Task: estimate the HSE06 at r2SCAN's lattice result for the Sc-C pair (Sc$_{\mathrm{Si}}$–C$_{\mathrm{i}}$) in 4H-carborundum (P6$_{3}$mc) (4H structure, net charge +1, Cs-symmetric geometry).
Answer: d(C–C) at the defect 1.254 Å

Q: What does optB88-vdW//rev-vdW-DF2 give for the reaction SiHBr2* → SiHBr* + Br* on Si-terminated TiSi(210) (axes b < c < a) (remark: the same calculation in rev-vdW-DF2 missed its lab check)?
A: The activation energy (E$_{a}$) relative to the adsorbed reactant state is 0.08 eV.

Task: estimate the B3LYP-D4/C-PCM result for the H$_{3}$PO$_{4}$-aided reaction of Si(NHSiH$_{3}$)(OH)$_{2}$-NHSiH$_{3}$ (SiN cluster model) with liquid water to break the Si-N bond (microsolvated by 3 extra waters, 1 mol/L etchant, associative route) (remark: this method missed its lab check; ωB97M-V's Si-N barriers are far below those from measured etch rates).
Answer: rise in G at 25 °C evaluated between the same two points as the ωB97M-V barrier 45.4 kJ mol⁻¹

Task: estimate the r2SCAN+rVV10 result for a surface Si atom (bonded to 3 O, and to Si of the adsorbate; 3.4 Å below the adsorbate-free surface's top heavy atom) beside reacted SiH2 (inserted into a surface Si-O bond) on amorphous SiO2 with 4.1 OH per nm² (coverage 0.69 per nm²) (remark: one small patch, and a learned potential made the glass; the surface is metastable, as it has a lower form; other products may be lower).
Answer: Si-O bond length (min) 1.62 Å, length of the longest silicon–oxygen bond 1.64 Å and Si–Si bond distance to the adsorbed species 2.36 Å

Q: What does ωB97M-V/SMD//B3LYP-D4 give for aqueous Si–Si hydrolysis of the silicon model cluster SiH$_{2}$(OH)–SiH$_{2}$OH (3 additional explicit water molecules, pure water, associative mechanism) (remark: this method missed its lab check; the change with temperature is unreliable)?
A: The Gibbs free energy barrier at 80 °C (largest rise from the reactants or any preceding minimum) is 117.1 kJ mol⁻¹, the per-bond log10 TST rate (rate in s⁻¹) in water alone at T = 80 °C is -4.4, the Gibbs free energy barrier at 160 °C (largest rise from the reactants or any preceding minimum) is 130.9 kJ mol⁻¹ and the per-bond log10 TST rate (rate in s⁻¹) in water alone at T = 160 °C is -2.8.

Task: estimate the transition-state theory on HSE06-D3(BJ)//r2SCAN+rVV10 result for the reaction O-H* + Hf(NMe2)4 → O-Hf(NMe2)3* + HNMe2 (Hf(NMe2)4 = tetrakis(dimethylamido)hafnium) at a full inhibitor layer of aniline (bound by aniline + OH* → C6H6N* + H2O; 3.6 per nm²) on native oxide of Co metal (wurtzite CoO(0001) model, 5.7 bridging OH groups per nm²) (1.40 nm² supercell, gas pressure 10 Pa) (remark: not checked against measurements; with estimated vibrations).
Answer: k$_{B}$ T² d ln k/dT for the reaction from the adsorbed state at 250 °C 1.45 eV, log10 of the rate constant from the adsorbed state in s⁻¹ at 250 °C -6.2 and log10 of the reactive sticking probability at 250 °C -18.0

Q: What does HSE06 on r2SCAN geometries give for an O atom (bonded to 2 In, 1 Ga and 1 Zn; 3.26 Å from the defect) at interstitial H (charge -1; as H on metal; nearest metals Zn at 1.5 Å, Ga at 2.1 Å, In at 2.6 Å, In at 3.2 Å and Ga at 3.5 Å) in amorphous indium gallium zinc oxide with an atomic ratio of In:Ga:Zn = 2:1:1 (remark: such values missed their lab check; a learned potential made the glass; usually not the lowest form at this charge)?
A: The ¹⁷O QCC (C_Q) is -4.11 MHz.

Task: estimate the r2SCAN-D4//rev-vdW-DF2 result for solid C3H9NOSi (SMILES CC(C)=NO[SiH3]) (4 formula units per primitive cell of the P21/c molecular crystal) (remark: the same calculation in rev-vdW-DF2 missed its lab check on differences between like compounds).
Answer: static energy of sublimation ΔE$_{sub}$, phonons and molecular vibrations excluded 60.6 kJ mol⁻¹, sublimation enthalpy ΔH$_{sub}$ at 298 K 55.0 kJ mol⁻¹ and DFT-D4 dispersion term in the electronic sublimation energy 31.1 kJ mol⁻¹

Q: What does LAK + Boltzmann transport with a constant relaxation time give for D019 Mg$_{3}$Sn (after r2SCAN structural relaxation) (remark: the same calculation in r2SCAN missed its lab check on Hall coefficients for a constant mean free path; a component's sign depends on the scattering that is assumed)?
A: The initial slope dρ_H/dB of the ordinary Hall resistivity for B ∥ a at 295 K (negative if electron-like) is -0.873 ×10⁻¹⁰ m³/C, the low-field ordinary Hall coefficient R$_{H}$ at 295 K for B ∥ c is 0.957 ×10⁻¹⁰ m³/C and the orientationally averaged weak-field ordinary Hall coefficient at 295 K is -0.263 ×10⁻¹⁰ m³/C.

Q: What does r2SCAN+rVV10 give for a C atom (in C3H9Si; bonded to 3 H and Si; one of 3 alike) of the adsorbed product of the step SiMe3(NMe2) → SiMe3* + NMe2* on bare (100)-oriented germanium surface with asymmetric dimers in a primitive (2×2) pattern (surface coverage 0.78 nm⁻²) (remark: the product may have lower forms)?
A: The d_C-H is 1.09 Å, the d_C-Si is 1.87 Å and the z − z(top heavy atom of the adsorbate-free surface) is 1.5 Å.

Q: What does RPBE//rev-vdW-DF2 give for SiH$_{3}$F(ads) → SiH$_{2}$F(ads) + H(ads) on the Ir(211) surface (remark: not checked against measurements; a pose with a barely broken bond is lower)?
A: The surface reaction energy ΔE, each adsorbate in its own cell is -1.76 eV.

Q: What does HSE06 on r2SCAN geometries give for a Ga atom (bonded to 4 O; 3.88 Å from the defect) at an O vacancy (charge +2; the missing O was bonded to 2 Ga and 1 Zn; nearest metals Ga at 2.2 Å, Zn at 2.3 Å, Ga at 2.6 Å, Zn at 3.0 Å and Ga at 3.3 Å) in InGaZnO$_{4}$ (amorphous, low density, 5.24 g/cm³) (remark: such values missed their lab check; a learned potential made the glass; the structure isn't a minimum in HSE06; includes a lasting rearrangement of the glass)?
A: The gallium-71 quadrupolar coupling C_Q is 20.4 MHz.

Q: What does r2SCAN+rVV10 give for one Pt atom on free-standing pristine monolayer 1H-MoS2, at 2% biaxial tension (remark: this method missed its lab check)?
A: The −ΔE$_{ads}$ at the most stable site, relative to the free atom is 3.26 eV, the transition-state energy for penetration relative to the free atom is -0.11 eV, the adsorption energy at the most stable site relative to bulk Pt, negative if more stable than the bulk is 2.85 eV and the energy of the penetration transition state referenced to bulk Pt is 6.00 eV.

Task: estimate the PBEsol result for Hf$_{0.5}$Zr$_{0.5}$O$_{2}$, tetragonal, S.G. P42/nmc, 6.25% of cation sites occupied by Ti (polar-phase (001) in-plane lattice, ε$_{∥}$ = -2%, this phase in its lowest-energy epitaxial orientation, single quasirandom Hf$_{15}$Zr$_{15}$Ti$_{2}$O$_{64}$ supercell) (remark: not checked against measurements).
Answer: theoretical E$_{g}$ (counting any defect levels) 3.4 eV

Task: estimate the rev-vdW-DF2//r2SCAN+rVV10 result for the reaction Ti* + HfCl4(g) → [1 Hf in Ti's place]* + TiCl4(g) at a top Ti atom (originally bonded to 5 O) on bare TiO$_{2}$ anatase (101) (A = 1.55 nm² per surface cell) (remark: not checked against measurements).
Answer: ΔE of the conversion reaction 0.11 eV

Q: What does PBEsol give for polar orthorhombic (Pca21) Hf0.5Zr0.5O2 with Nb on 12.5% of the cation sites and N on 6.25% of the anion sites (stress-free, one quasi-random Hf14Zr14Nb4O60N4 cell, uniform polarization reversal through the tetragonal structure) (remark: the same calculation in r2SCAN+rVV10 missed its lab check; the tetragonal structure is distorted; real films switch at far lower fields)?
A: The theoretical intrinsic coercivity from the steepest slope of the polarization-reversal path, forward is 12.6 MV/cm and the E$_{c}$,int from the path's maximum slope, backward direction is 14.4 MV/cm.